Calculated properties

Crystal & Space group & System & Functional & Remark & Result \\
\hline
KAg3HfTe4 (potassium silver hafnium telluride) & No. 215 & - & DFT-r2SCAN & without LO-TO splitting & highest-frequency Γ mode without LO–TO splitting 208 cm⁻¹ \\
In2Al3As3Sb2 & No. 44 & +1% biaxial strain in the (001) plane & DFT-PBEsol & - & hole effective mass mh* harmonically averaged over directions 0.099 m₀; energy relative to the unstrained structure 1.340 meV/atom; average in-plane normal stress (+ tensile, − compressive) 0.786 GPa \\
CsCl-type magnesium oxide & - & at 16 GPa & WC & - & effective mass of electrons 0.31 m₀ \\
Heusler MnNi2Sb & Fm-3m & - & DFT-PBEsol & - & maximum atom-resolved spin moment 3.493 μB \\
Fe3Ir3Co8 & Cmmm & -1.5% uniaxial strain along [010] & DFT-PBEsol & - & density of states within about 0.4 eV of the Fermi energy 1.321 states/eV per atom; spin polarization near the Fermi level -18.27 %; maximum atom-resolved spin moment 2.516 μB; energy relative to the unstrained structure 1.540 meV/atom; stress along the uniaxial loading direction (positive for tension) -2.753 GPa \\
NaCdI3 (sodium cadmium iodide) & No. 148 & +1% biaxial strain in the (0001) plane & DFT-HSE06 & - & calculated band gap 3.27 eV \\
Sc2MoO6 (scandium molybdenum oxide) & No. 121 & - & DFT-r2SCAN & - & ΔEf -3.07 eV atom⁻¹ \\
GePbC & No. 46 & at 9 GPa & WC & - & density of states within about 0.2 eV of the Fermi energy 0.343 states/eV per atom \\
Ag2GeSSe2 & No. 36 & - & DFT-PBEsol & - & spectral reflectance at 589 nm 32.77 %; n at 589 nm 3.261; extinction coefficient k at 589 nm 1.117; n at 193 nm 2.029; extinction coefficient k at 193 nm 1.836 \\
Cr-Co compound CrCo2 & No. 62 & - & DFT-PBEsol & - & ΔEf -0.03 eV atom⁻¹ \\
Ba-Ni-Au compound Ba6NiAu & No. 163 & +2.25% shear strain between [1-100] and [0001] & HISS & - & calculated band gap 0.00 eV \\
Pu2InSi & P4/mmm & - & DFT-PBEsol & not the ground state & density of states within about 0.4 eV of the Fermi energy 2.300 states/eV per atom; elastic stiffness coefficient c11 105.9 GPa; elastic stiffness coefficient c12 32.74 GPa; elastic stiffness coefficient c13 67.84 GPa; elastic stiffness coefficient c33 131.8 GPa; elastic stiffness coefficient c44 71.96 GPa \\